Relaxed structures from a DFT study of the reaction Ga(CH3)2* → GaCH3* + CH3* (decomposition of an adsorbed fragment; the group's CH3 moves to a surface Ge atom that is three or more bonds from its site, and its Ga atom bonds to a surface Ge atom that is bonded to its site) at neighbouring atoms of two dimers in one row (Ge-Ga(CH3)2 and Ge-CH3) on otherwise clean Ge(001)-2×1

They can include metastable forms and reference structures, such as a clean host or a free molecule. Learned potentials proposed many of the starting structures, and made any amorphous part.

A slab (C3GaGe112H41), relaxed in r2SCAN+rVV10 with the first 64 atoms held:
157
Lattice="16.001 0 0 0 16.001 0 0 0 27.5" pbc="T T F"
H 2 0.829 6
H 6 0.829 6
H 10.001 0.829 6
H 14.001 0.829 6
H 2 3.171 6
H 6 3.171 6
H 10.001 3.171 6
H 14.001 3.171 6
H 2 4.829 6
H 6 4.829 6
H 10.001 4.829 6
H 14.001 4.829 6
H 2 7.171 6
H 6 7.171 6
H 10.001 7.171 6
H 14.001 7.171 6
H 2 8.83 6
H 6 8.83 6
H 10.001 8.83 6
H 14.001 8.83 6
H 2 11.172 6
H 6 11.172 6
H 10.001 11.172 6
H 14.001 11.172 6
H 2 12.83 6
H 6 12.83 6
H 10.001 12.83 6
H 14.001 12.83 6
H 2 15.172 6
H 6 15.172 6
H 10.001 15.172 6
H 14.001 15.172 6
Ge 2 2 7
Ge 6 2 7
Ge 10.001 2 7
Ge 14.001 2 7
Ge 2 6 7
Ge 6 6 7
Ge 10.001 6 7
Ge 14.001 6 7
Ge 2 10.001 7
Ge 6 10.001 7
Ge 10.001 10.001 7
Ge 14.001 10.001 7
Ge 2 14.001 7
Ge 6 14.001 7
Ge 10.001 14.001 7
Ge 14.001 14.001 7
Ge 0 2 8.414
Ge 4 2 8.414
Ge 8.001 2 8.414
Ge 12.001 2 8.414
Ge 0 6 8.414
Ge 4 6 8.414
Ge 8.001 6 8.414
Ge 12.001 6 8.414
Ge 0 10.001 8.414
Ge 4 10.001 8.414
Ge 8.001 10.001 8.414
Ge 12.001 10.001 8.414
Ge 0 14.001 8.414
Ge 4 14.001 8.414
Ge 8.001 14.001 8.414
Ge 12.001 14.001 8.414
Ge 4.029 0.005 9.833
Ge 7.954 -0.001 9.841
Ge 11.999 0.005 9.836
Ge 15.943 0.004 9.817
Ge 4.059 3.993 9.816
Ge 7.99 3.994 9.824
Ge 12.061 3.989 9.819
Ge 15.982 4 9.828
Ge 4.019 8.005 9.816
Ge 7.964 8.008 9.831
Ge 12.041 8.013 9.806
Ge 15.954 8 9.815
Ge 4.058 11.998 9.827
Ge 7.961 11.999 9.816
Ge 12.028 11.994 9.832
Ge 15.98 12.001 9.823
Ge 1.971 0.002 11.138
Ge 2.032 4 11.14
Ge 10.035 3.96 11.14
Ge 1.978 7.997 11.141
Ge 10.025 8.006 11.136
Ge 2.023 12.002 11.145
Ge 9.975 0.027 11.206
Ge 9.982 11.976 11.155
Ge 13.971 0.026 11.312
Ge 6.02 3.981 11.314
Ge 14.024 4.005 11.33
Ge 5.974 8.005 11.308
Ge 13.992 7.984 11.309
Ge 6.02 11.999 11.345
Ge 14.008 11.998 11.316
Ge 5.986 0.019 11.353
Ge 10.114 5.984 12.434
Ge 1.986 1.999 12.529
Ge 2.012 5.999 12.534
Ge 1.992 9.998 12.528
Ge 1.994 14.005 12.53
Ge 9.916 13.971 12.53
Ge 9.928 2.023 12.632
Ge 9.922 9.991 12.562
Ge 6.002 5.996 12.728
Ge 14.034 14.014 12.746
Ge 6.023 2.02 12.841
Ge 13.971 2.009 12.801
Ge 13.982 6.003 12.793
Ge 5.986 9.979 12.799
Ge 14.021 9.99 12.759
Ge 5.992 14.011 12.796
Ge 8.177 6.015 13.851
Ge 0.069 1.869 14.12
Ge 3.902 2.128 14.118
Ge 3.939 5.859 14.12
Ge 11.886 5.894 14.104
Ge 0.081 6.125 14.108
Ge 0.085 9.857 14.13
Ge 11.919 9.917 14.065
Ge 3.897 10.119 14.124
Ge 3.903 13.875 14.125
Ge 0.086 14.135 14.13
Ge 8.068 14.117 14.141
Ge 11.94 14.082 14.067
Ge 11.901 2.234 14.172
Ge 8.051 9.901 14.18
Ge 8.074 2.022 14.274
Ge 3.004 0.004 14.916
Ge 10.901 0.144 14.921
Ge 0.972 3.998 14.902
Ge 3.018 7.981 14.912
Ge 0.973 11.995 14.909
Ge 11.065 12.007 14.929
Ge 11.227 7.917 15.329
Ge 8.577 12.017 15.331
Ge 8.834 4.16 15.386
Ge 8.726 7.851 15.457
Ge 0.61 0.007 15.742
Ge 8.55 0.011 15.741
Ge 3.359 3.992 15.725
Ge 0.623 7.979 15.736
Ge 3.364 11.999 15.73
Ge 11.385 4.097 15.784
Ga 7.718 5.91 16.723
H 5.402 6.923 16.976
C 11.996 8 17.141
H 13.084 8.043 17.076
C 8.208 12.016 17.262
H 7.127 12.016 17.405
C 5.97 6.206 17.574
H 5.403 5.281 17.675
H 11.704 7.103 17.688
H 11.627 8.882 17.663
H 8.631 11.123 17.721
H 8.63 12.908 17.722
H 6.14 6.64 18.561

A slab (C3GaGe112H41), relaxed in r2SCAN+rVV10 with the first 64 atoms held:
157
Lattice="16.001 0 0 0 16.001 0 0 0 27.5" pbc="T T F"
H 2 0.829 6
H 6 0.829 6
H 10.001 0.829 6
H 14.001 0.829 6
H 2 3.171 6
H 6 3.171 6
H 10.001 3.171 6
H 14.001 3.171 6
H 2 4.829 6
H 6 4.829 6
H 10.001 4.829 6
H 14.001 4.829 6
H 2 7.171 6
H 6 7.171 6
H 10.001 7.171 6
H 14.001 7.171 6
H 2 8.83 6
H 6 8.83 6
H 10.001 8.83 6
H 14.001 8.83 6
H 2 11.172 6
H 6 11.172 6
H 10.001 11.172 6
H 14.001 11.172 6
H 2 12.83 6
H 6 12.83 6
H 10.001 12.83 6
H 14.001 12.83 6
H 2 15.172 6
H 6 15.172 6
H 10.001 15.172 6
H 14.001 15.172 6
Ge 2 2 7
Ge 6 2 7
Ge 10.001 2 7
Ge 14.001 2 7
Ge 2 6 7
Ge 6 6 7
Ge 10.001 6 7
Ge 14.001 6 7
Ge 2 10.001 7
Ge 6 10.001 7
Ge 10.001 10.001 7
Ge 14.001 10.001 7
Ge 2 14.001 7
Ge 6 14.001 7
Ge 10.001 14.001 7
Ge 14.001 14.001 7
Ge 0 2 8.414
Ge 4 2 8.414
Ge 8.001 2 8.414
Ge 12.001 2 8.414
Ge 0 6 8.414
Ge 4 6 8.414
Ge 8.001 6 8.414
Ge 12.001 6 8.414
Ge 0 10.001 8.414
Ge 4 10.001 8.414
Ge 8.001 10.001 8.414
Ge 12.001 10.001 8.414
Ge 0 14.001 8.414
Ge 4 14.001 8.414
Ge 8.001 14.001 8.414
Ge 12.001 14.001 8.414
Ge 4.026 0.002 9.837
Ge 7.948 0.001 9.836
Ge 11.997 0.005 9.833
Ge 15.934 -0.001 9.824
Ge 4.052 3.993 9.813
Ge 7.973 3.997 9.811
Ge 12.062 3.991 9.807
Ge 15.99 3.998 9.819
Ge 4.015 8.007 9.818
Ge 7.947 8.004 9.818
Ge 12.033 8.012 9.806
Ge 15.949 8.005 9.818
Ge 4.07 12 9.829
Ge 7.995 11.993 9.842
Ge 12.045 11.993 9.84
Ge 15.984 12.002 9.83
Ge 2.029 3.998 11.143
Ge 10.025 3.952 11.107
Ge 1.975 8.004 11.144
Ge 9.997 8.037 11.114
Ge 2.034 12.006 11.144
Ge 1.966 15.997 11.141
Ge 9.967 -0.002 11.185
Ge 10.028 11.988 11.204
Ge 6.01 3.975 11.309
Ge 14.027 3.99 11.308
Ge 5.971 8.023 11.313
Ge 13.982 8.026 11.313
Ge 6.033 12.009 11.348
Ge 14.021 12.013 11.333
Ge 13.961 15.994 11.325
Ge 5.987 0.001 11.357
Ge 10.066 5.995 12.376
Ge 1.987 1.997 12.53
Ge 2.013 6.001 12.529
Ge 1.992 10.004 12.532
Ge 1.993 14.003 12.542
Ge 9.934 2.015 12.566
Ge 9.941 9.951 12.607
Ge 9.956 14.004 12.57
Ge 5.967 5.999 12.709
Ge 14.049 6.006 12.731
Ge 6.014 2.009 12.828
Ge 13.99 1.998 12.779
Ge 5.998 10.001 12.812
Ge 13.99 10.013 12.798
Ge 6.026 14.004 12.826
Ge 13.965 14.008 12.807
Ge 8.139 5.999 13.831
Ge 11.935 5.966 13.986
Ge 0.071 1.86 14.127
Ge 11.884 2.045 14.097
Ge 3.9 2.121 14.12
Ge 3.926 5.868 14.124
Ge 0.098 6.128 14.118
Ge 0.082 9.875 14.127
Ge 3.903 10.135 14.13
Ge 3.916 13.87 14.13
Ge 0.067 14.129 14.126
Ge 8.091 1.947 14.217
Ge 8.061 10.033 14.199
Ge 11.912 10.228 14.162
Ge 11.876 13.855 14.153
Ge 8.112 14.054 14.168
Ge 0.975 3.99 14.902
Ge 3.016 7.999 14.907
Ge 11.104 8.064 14.872
Ge 0.975 12.006 14.92
Ge 3.005 15.993 14.917
Ge 10.927 15.96 14.937
Ge 11.198 4.062 15.338
Ge 8.705 4.113 15.358
Ge 8.687 7.901 15.377
Ge 8.781 12.041 15.44
Ge 3.361 3.991 15.725
Ge 0.623 7.998 15.735
Ge 3.364 12.004 15.744
Ge 0.611 15.994 15.742
Ge 8.567 15.993 15.736
Ge 11.337 12.034 15.804
Ga 7.818 5.97 16.721
C 11.97 4.118 17.146
H 13.057 4.096 17.082
H 5.5 6.956 17.06
H 6.832 12.032 17.104
C 7.917 12.036 17.214
H 11.654 5.033 17.647
H 5.515 5.259 17.608
C 6.072 6.194 17.594
H 11.623 3.256 17.716
H 8.228 11.151 17.77
H 8.219 12.928 17.763
H 6.233 6.537 18.618

A slab (C3GaGe112H41), relaxed in r2SCAN+rVV10 with the first 64 atoms held:
157
Lattice="16.001 0 0 0 16.001 0 0 0 27.5" pbc="T T F"
H 2 0.829 6
H 6 0.829 6
H 10.001 0.829 6
H 14.001 0.829 6
H 2 3.171 6
H 6 3.171 6
H 10.001 3.171 6
H 14.001 3.171 6
H 2 4.829 6
H 6 4.829 6
H 10.001 4.829 6
H 14.001 4.829 6
H 2 7.171 6
H 6 7.171 6
H 10.001 7.171 6
H 14.001 7.171 6
H 2 8.83 6
H 6 8.83 6
H 10.001 8.83 6
H 14.001 8.83 6
H 2 11.172 6
H 6 11.172 6
H 10.001 11.172 6
H 14.001 11.172 6
H 2 12.83 6
H 6 12.83 6
H 10.001 12.83 6
H 14.001 12.83 6
H 2 15.172 6
H 6 15.172 6
H 10.001 15.172 6
H 14.001 15.172 6
Ge 2 2 7
Ge 6 2 7
Ge 10.001 2 7
Ge 14.001 2 7
Ge 2 6 7
Ge 6 6 7
Ge 10.001 6 7
Ge 14.001 6 7
Ge 2 10.001 7
Ge 6 10.001 7
Ge 10.001 10.001 7
Ge 14.001 10.001 7
Ge 2 14.001 7
Ge 6 14.001 7
Ge 10.001 14.001 7
Ge 14.001 14.001 7
Ge 0 2 8.414
Ge 4 2 8.414
Ge 8.001 2 8.414
Ge 12.001 2 8.414
Ge 0 6 8.414
Ge 4 6 8.414
Ge 8.001 6 8.414
Ge 12.001 6 8.414
Ge 0 10.001 8.414
Ge 4 10.001 8.414
Ge 8.001 10.001 8.414
Ge 12.001 10.001 8.414
Ge 0 14.001 8.414
Ge 4 14.001 8.414
Ge 8.001 14.001 8.414
Ge 12.001 14.001 8.414
Ge 4.026 0.002 9.837
Ge 7.948 0.001 9.836
Ge 11.997 0.005 9.833
Ge 15.934 -0.001 9.824
Ge 4.052 3.993 9.813
Ge 7.973 3.998 9.811
Ge 12.061 3.991 9.807
Ge 15.99 3.998 9.819
Ge 4.015 8.007 9.818
Ge 7.947 8.004 9.818
Ge 12.033 8.012 9.807
Ge 15.95 8.005 9.818
Ge 4.069 12 9.829
Ge 7.994 11.994 9.841
Ge 12.045 11.994 9.839
Ge 15.983 12.002 9.83
Ge 2.029 3.997 11.143
Ge 10.025 3.955 11.107
Ge 1.975 8.004 11.144
Ge 9.997 8.039 11.115
Ge 2.033 12.006 11.144
Ge 1.966 15.997 11.142
Ge 9.967 0.001 11.186
Ge 10.027 11.991 11.2
Ge 6.01 3.975 11.309
Ge 14.027 3.989 11.308
Ge 5.972 8.023 11.313
Ge 13.982 8.026 11.313
Ge 6.033 12.009 11.348
Ge 14.021 12.013 11.334
Ge 13.961 15.993 11.326
Ge 5.987 0.001 11.357
Ge 10.065 5.997 12.379
Ge 1.987 1.997 12.53
Ge 2.012 6.001 12.528
Ge 1.992 10.004 12.533
Ge 1.993 14.002 12.542
Ge 9.934 2.018 12.567
Ge 9.944 9.956 12.603
Ge 9.956 14.005 12.569
Ge 5.967 5.998 12.71
Ge 14.051 6.006 12.729
Ge 6.014 2.009 12.829
Ge 13.99 1.998 12.78
Ge 5.998 10.001 12.812
Ge 13.989 10.013 12.798
Ge 6.024 14.004 12.826
Ge 13.964 14.007 12.808
Ge 8.138 5.997 13.835
Ge 11.937 5.959 13.987
Ge 0.07 1.858 14.127
Ge 11.884 2.042 14.097
Ge 3.9 2.119 14.12
Ge 3.925 5.867 14.124
Ge 0.098 6.127 14.118
Ge 0.081 9.875 14.127
Ge 3.903 10.135 14.13
Ge 3.915 13.869 14.131
Ge 0.067 14.129 14.127
Ge 8.09 1.946 14.217
Ge 8.064 10.035 14.195
Ge 11.909 10.222 14.161
Ge 11.874 13.852 14.155
Ge 8.112 14.055 14.166
Ge 0.974 3.989 14.902
Ge 3.016 7.999 14.907
Ge 11.103 8.056 14.866
Ge 0.974 12.005 14.921
Ge 3.004 15.992 14.919
Ge 10.927 15.958 14.936
Ge 11.2 4.057 15.34
Ge 8.706 4.111 15.363
Ge 8.688 7.904 15.377
Ge 8.781 12.042 15.44
Ge 3.36 3.99 15.725
Ge 0.622 7.997 15.735
Ge 3.364 12.003 15.745
Ge 0.611 15.993 15.743
Ge 8.567 15.992 15.734
Ge 11.337 12.03 15.808
Ga 7.818 5.973 16.716
C 11.978 4.117 17.145
H 13.066 4.091 17.074
H 5.512 6.989 17.065
H 6.814 12.021 17.079
C 7.897 12.038 17.205
H 5.493 5.271 17.547
H 11.67 5.036 17.644
C 6.065 6.197 17.575
H 11.632 3.259 17.72
H 8.209 11.16 17.771
H 8.181 12.938 17.751
H 6.219 6.496 18.614

A slab (C3GaGe112H43), relaxed in r2SCAN+rVV10 with the first 64 atoms held:
159
Lattice="16.001 0 0 0 16.001 0 0 0 27.5" pbc="T T F"
H 2 0.829 6
H 6 0.829 6
H 10.001 0.829 6
H 14.001 0.829 6
H 2 3.171 6
H 6 3.171 6
H 10.001 3.171 6
H 14.001 3.171 6
H 2 4.829 6
H 6 4.829 6
H 10.001 4.829 6
H 14.001 4.829 6
H 2 7.171 6
H 6 7.171 6
H 10.001 7.171 6
H 14.001 7.171 6
H 2 8.83 6
H 6 8.83 6
H 10.001 8.83 6
H 14.001 8.83 6
H 2 11.172 6
H 6 11.172 6
H 10.001 11.172 6
H 14.001 11.172 6
H 2 12.83 6
H 6 12.83 6
H 10.001 12.83 6
H 14.001 12.83 6
H 2 15.172 6
H 6 15.172 6
H 10.001 15.172 6
H 14.001 15.172 6
Ge 2 2 7
Ge 6 2 7
Ge 10.001 2 7
Ge 14.001 2 7
Ge 2 6 7
Ge 6 6 7
Ge 10.001 6 7
Ge 14.001 6 7
Ge 2 10.001 7
Ge 6 10.001 7
Ge 10.001 10.001 7
Ge 14.001 10.001 7
Ge 2 14.001 7
Ge 6 14.001 7
Ge 10.001 14.001 7
Ge 14.001 14.001 7
Ge 0 2 8.414
Ge 4 2 8.414
Ge 8.001 2 8.414
Ge 12.001 2 8.414
Ge 0 6 8.414
Ge 4 6 8.414
Ge 8.001 6 8.414
Ge 12.001 6 8.414
Ge 0 10.001 8.414
Ge 4 10.001 8.414
Ge 8.001 10.001 8.414
Ge 12.001 10.001 8.414
Ge 0 14.001 8.414
Ge 4 14.001 8.414
Ge 8.001 14.001 8.414
Ge 12.001 14.001 8.414
Ge 4.027 0.002 9.836
Ge 7.947 0.002 9.833
Ge 11.998 0.005 9.831
Ge 15.939 0 9.821
Ge 4.057 3.993 9.815
Ge 7.981 3.996 9.816
Ge 12.06 3.991 9.812
Ge 15.987 3.999 9.825
Ge 4.017 8.006 9.819
Ge 7.958 8.003 9.82
Ge 12.035 8.01 9.806
Ge 15.951 8.003 9.818
Ge 4.064 11.999 9.83
Ge 7.979 12.001 9.826
Ge 12.031 11.995 9.836
Ge 15.978 12.001 9.831
Ge 1.969 -0.001 11.142
Ge 2.031 4 11.144
Ge 10.029 3.975 11.122
Ge 1.977 8.002 11.145
Ge 10.005 8.033 11.12
Ge 2.028 12.003 11.147
Ge 9.966 0.018 11.182
Ge 9.998 11.986 11.176
Ge 13.966 0 11.319
Ge 6.018 3.979 11.313
Ge 14.022 3.998 11.319
Ge 5.979 8.014 11.309
Ge 13.986 8.01 11.313
Ge 6.032 12 11.346
Ge 14.006 11.995 11.331
Ge 5.989 0.006 11.356
Ge 10.098 6.005 12.406
Ge 1.987 1.998 12.53
Ge 2.017 6.001 12.534
Ge 1.995 10.002 12.535
Ge 1.995 14.004 12.539
Ge 9.951 14.004 12.533
Ge 9.929 2.026 12.575
Ge 9.968 9.979 12.558
Ge 5.994 6 12.72
Ge 6.017 2.011 12.832
Ge 13.993 1.998 12.783
Ge 14.028 6.005 12.759
Ge 6.009 9.987 12.81
Ge 13.991 9.997 12.797
Ge 6.017 14.002 12.814
Ge 14.001 14.004 12.782
Ge 8.169 6.01 13.841
Ge 11.915 6 14.026
Ge 0.074 1.86 14.13
Ge 3.901 2.119 14.119
Ge 11.887 2.061 14.105
Ge 3.94 5.862 14.123
Ge 0.096 6.126 14.119
Ge 0.082 9.861 14.133
Ge 11.869 9.994 14.087
Ge 3.911 10.124 14.127
Ge 3.915 13.866 14.131
Ge 11.891 13.961 14.088
Ge 0.081 14.123 14.135
Ge 8.113 14.076 14.147
Ge 8.091 1.974 14.233
Ge 8.097 9.952 14.166
Ge 0.976 3.992 14.904
Ge 3.023 7.988 14.91
Ge 0.978 11.991 14.922
Ge 3.008 15.992 14.918
Ge 10.894 0.009 14.963
Ge 11.212 4.072 15.35
Ge 11.245 7.964 15.305
Ge 8.711 4.13 15.384
Ge 8.751 7.867 15.412
Ge 8.688 12.014 15.379
Ge 11.19 11.981 15.351
Ge 3.363 3.988 15.724
Ge 0.63 7.988 15.741
Ge 3.37 11.995 15.74
Ge 0.615 15.995 15.747
Ge 8.535 15.996 15.747
Ga 7.775 5.996 16.734
H 11.82 7.939 16.735
H 11.775 12.009 16.776
H 13.056 4.048 17.112
H 5.428 6.9 17.07
C 11.968 4.092 17.166
H 6.939 12.004 17.22
C 8.03 12.012 17.232
H 5.484 5.202 17.611
C 6.019 6.15 17.6
H 11.597 3.237 17.729
H 11.669 5.013 17.668
H 8.376 12.908 17.747
H 8.392 11.126 17.753
H 6.17 6.494 18.625

A slab (C3GaGe112H41), relaxed in r2SCAN+rVV10 with the first 64 atoms held:
157
Lattice="16.001 0 0 0 16.001 0 0 0 27.5" pbc="T T F"
H 2 0.829 6
H 6 0.829 6
H 10.001 0.829 6
H 14.001 0.829 6
H 2 3.171 6
H 6 3.171 6
H 10.001 3.171 6
H 14.001 3.171 6
H 2 4.829 6
H 6 4.829 6
H 10.001 4.829 6
H 14.001 4.829 6
H 2 7.171 6
H 6 7.171 6
H 10.001 7.171 6
H 14.001 7.171 6
H 2 8.83 6
H 6 8.83 6
H 10.001 8.83 6
H 14.001 8.83 6
H 2 11.172 6
H 6 11.172 6
H 10.001 11.172 6
H 14.001 11.172 6
H 2 12.83 6
H 6 12.83 6
H 10.001 12.83 6
H 14.001 12.83 6
H 2 15.172 6
H 6 15.172 6
H 10.001 15.172 6
H 14.001 15.172 6
Ge 2 2 7
Ge 6 2 7
Ge 10.001 2 7
Ge 14.001 2 7
Ge 2 6 7
Ge 6 6 7
Ge 10.001 6 7
Ge 14.001 6 7
Ge 2 10.001 7
Ge 6 10.001 7
Ge 10.001 10.001 7
Ge 14.001 10.001 7
Ge 2 14.001 7
Ge 6 14.001 7
Ge 10.001 14.001 7
Ge 14.001 14.001 7
Ge 0 2 8.414
Ge 4 2 8.414
Ge 8.001 2 8.414
Ge 12.001 2 8.414
Ge 0 6 8.414
Ge 4 6 8.414
Ge 8.001 6 8.414
Ge 12.001 6 8.414
Ge 0 10.001 8.414
Ge 4 10.001 8.414
Ge 8.001 10.001 8.414
Ge 12.001 10.001 8.414
Ge 0 14.001 8.414
Ge 4 14.001 8.414
Ge 8.001 14.001 8.414
Ge 12.001 14.001 8.414
Ge 4.026 0.002 9.837
Ge 7.949 0.001 9.836
Ge 11.998 0.005 9.834
Ge 15.934 -0.001 9.824
Ge 4.051 3.993 9.813
Ge 7.973 3.997 9.811
Ge 12.061 3.991 9.808
Ge 15.989 3.998 9.819
Ge 4.015 8.007 9.818
Ge 7.948 8.004 9.819
Ge 12.034 8.012 9.806
Ge 15.95 8.006 9.818
Ge 4.069 12 9.829
Ge 7.994 11.994 9.84
Ge 12.044 11.993 9.839
Ge 15.984 12.002 9.829
Ge 2.028 3.998 11.143
Ge 10.023 3.953 11.107
Ge 1.975 8.004 11.144
Ge 9.999 8.036 11.114
Ge 2.033 12.005 11.144
Ge 1.966 15.999 11.142
Ge 9.968 0.001 11.186
Ge 10.026 11.988 11.202
Ge 6.009 3.976 11.309
Ge 14.026 3.99 11.309
Ge 5.972 8.023 11.313
Ge 13.983 8.025 11.314
Ge 6.033 12.01 11.346
Ge 14.021 12.012 11.332
Ge 13.961 15.994 11.326
Ge 5.987 0.003 11.356
Ge 10.067 5.994 12.377
Ge 1.986 1.999 12.531
Ge 2.012 6.001 12.529
Ge 1.993 10.003 12.533
Ge 1.993 14.003 12.541
Ge 9.933 2.017 12.567
Ge 9.944 9.951 12.604
Ge 9.956 14.005 12.568
Ge 5.967 5.999 12.71
Ge 14.05 6.005 12.732
Ge 6.013 2.01 12.828
Ge 13.989 1.999 12.78
Ge 5.998 10.001 12.811
Ge 13.99 10.013 12.799
Ge 6.025 14.005 12.824
Ge 13.966 14.007 12.807
Ge 8.139 6 13.831
Ge 11.935 5.964 13.988
Ge 0.07 1.861 14.129
Ge 11.883 2.045 14.097
Ge 3.901 2.123 14.12
Ge 3.925 5.869 14.123
Ge 0.099 6.127 14.119
Ge 0.082 9.873 14.128
Ge 3.904 10.135 14.13
Ge 3.916 13.871 14.13
Ge 0.068 14.128 14.126
Ge 8.089 1.947 14.217
Ge 8.064 10.031 14.195
Ge 11.91 10.226 14.16
Ge 11.875 13.854 14.152
Ge 8.112 14.055 14.166
Ge 0.977 3.99 14.905
Ge 3.018 8 14.911
Ge 11.104 8.061 14.874
Ge 0.976 12.005 14.918
Ge 3.005 15.995 14.917
Ge 10.928 15.958 14.935
Ge 11.197 4.06 15.34
Ge 8.704 4.113 15.357
Ge 8.686 7.9 15.379
Ge 8.778 12.041 15.436
Ge 3.365 3.994 15.728
Ge 0.624 7.997 15.737
Ge 3.365 12.005 15.742
Ge 0.612 15.994 15.741
Ge 8.567 15.993 15.734
Ge 11.334 12.034 15.803
Ga 7.817 5.966 16.723
H 5.472 6.895 17.006
H 13.051 4.078 17.09
H 6.816 12.034 17.082
C 11.964 4.116 17.15
C 7.899 12.036 17.203
H 11.659 5.038 17.645
C 6.073 6.2 17.597
H 11.602 3.262 17.723
H 5.546 5.252 17.693
H 8.203 11.15 17.762
H 8.197 12.927 17.756
H 6.23 6.634 18.586

A slab (C3GaGe112H41), relaxed in r2SCAN+rVV10 with the first 64 atoms held:
157
Lattice="16.001 0 0 0 16.001 0 0 0 27.5" pbc="T T F"
H 2 0.829 6
H 6 0.829 6
H 10.001 0.829 6
H 14.001 0.829 6
H 2 3.171 6
H 6 3.171 6
H 10.001 3.171 6
H 14.001 3.171 6
H 2 4.829 6
H 6 4.829 6
H 10.001 4.829 6
H 14.001 4.829 6
H 2 7.171 6
H 6 7.171 6
H 10.001 7.171 6
H 14.001 7.171 6
H 2 8.83 6
H 6 8.83 6
H 10.001 8.83 6
H 14.001 8.83 6
H 2 11.172 6
H 6 11.172 6
H 10.001 11.172 6
H 14.001 11.172 6
H 2 12.83 6
H 6 12.83 6
H 10.001 12.83 6
H 14.001 12.83 6
H 2 15.172 6
H 6 15.172 6
H 10.001 15.172 6
H 14.001 15.172 6
Ge 2 2 7
Ge 6 2 7
Ge 10.001 2 7
Ge 14.001 2 7
Ge 2 6 7
Ge 6 6 7
Ge 10.001 6 7
Ge 14.001 6 7
Ge 2 10.001 7
Ge 6 10.001 7
Ge 10.001 10.001 7
Ge 14.001 10.001 7
Ge 2 14.001 7
Ge 6 14.001 7
Ge 10.001 14.001 7
Ge 14.001 14.001 7
Ge 0 2 8.414
Ge 4 2 8.414
Ge 8.001 2 8.414
Ge 12.001 2 8.414
Ge 0 6 8.414
Ge 4 6 8.414
Ge 8.001 6 8.414
Ge 12.001 6 8.414
Ge 0 10.001 8.414
Ge 4 10.001 8.414
Ge 8.001 10.001 8.414
Ge 12.001 10.001 8.414
Ge 0 14.001 8.414
Ge 4 14.001 8.414
Ge 8.001 14.001 8.414
Ge 12.001 14.001 8.414
Ge 4.026 0.002 9.837
Ge 7.948 0.001 9.836
Ge 11.997 0.005 9.833
Ge 15.934 -0.001 9.824
Ge 4.052 3.993 9.813
Ge 7.974 3.998 9.811
Ge 12.062 3.991 9.807
Ge 15.99 3.998 9.819
Ge 4.015 8.007 9.818
Ge 7.946 8.005 9.818
Ge 12.033 8.012 9.806
Ge 15.949 8.005 9.818
Ge 4.07 12 9.829
Ge 7.994 11.993 9.842
Ge 12.045 11.993 9.84
Ge 15.983 12.002 9.83
Ge 2.029 3.997 11.143
Ge 10.026 3.952 11.107
Ge 1.975 8.004 11.144
Ge 9.997 8.039 11.114
Ge 2.033 12.006 11.144
Ge 1.966 15.997 11.141
Ge 9.967 -0.002 11.186
Ge 10.028 11.99 11.203
Ge 6.01 3.975 11.309
Ge 14.027 3.989 11.309
Ge 5.971 8.023 11.313
Ge 13.982 8.026 11.313
Ge 6.033 12.01 11.348
Ge 14.02 12.013 11.334
Ge 13.961 15.994 11.326
Ge 5.987 0.001 11.357
Ge 10.066 5.996 12.376
Ge 1.988 1.997 12.531
Ge 2.012 6 12.528
Ge 1.992 10.003 12.532
Ge 1.993 14.002 12.542
Ge 9.934 2.015 12.567
Ge 9.94 9.953 12.606
Ge 9.957 14.004 12.571
Ge 5.967 5.999 12.709
Ge 14.05 6.006 12.73
Ge 6.014 2.009 12.829
Ge 13.99 1.998 12.78
Ge 5.998 10.001 12.812
Ge 13.988 10.013 12.799
Ge 6.026 14.004 12.826
Ge 13.964 14.008 12.808
Ge 8.138 5.998 13.83
Ge 11.936 5.963 13.987
Ge 0.071 1.86 14.128
Ge 11.884 2.043 14.097
Ge 3.901 2.122 14.121
Ge 3.926 5.869 14.124
Ge 0.098 6.127 14.118
Ge 0.081 9.875 14.127
Ge 3.903 10.137 14.13
Ge 3.915 13.871 14.13
Ge 0.067 14.13 14.126
Ge 8.091 1.946 14.218
Ge 8.06 10.034 14.199
Ge 11.909 10.225 14.162
Ge 11.875 13.853 14.155
Ge 8.112 14.054 14.168
Ge 0.976 3.99 14.903
Ge 3.015 8.001 14.905
Ge 11.101 8.06 14.871
Ge 0.974 12.007 14.919
Ge 3.005 15.995 14.918
Ge 10.928 15.959 14.939
Ge 11.198 4.059 15.338
Ge 8.705 4.113 15.357
Ge 8.683 7.9 15.377
Ge 8.782 12.041 15.44
Ge 3.363 3.993 15.726
Ge 0.622 7.998 15.734
Ge 3.363 12.005 15.744
Ge 0.612 15.994 15.743
Ge 8.567 15.992 15.736
Ge 11.338 12.031 15.807
Ga 7.819 5.967 16.724
C 11.967 4.115 17.147
H 13.054 4.068 17.086
H 5.479 6.909 17.052
H 6.826 12.037 17.095
C 7.91 12.037 17.211
H 11.671 5.041 17.64
C 6.077 6.183 17.608
H 11.6 3.266 17.723
H 5.544 5.235 17.664
H 8.215 11.151 17.768
H 8.212 12.929 17.762
H 6.241 6.57 18.615
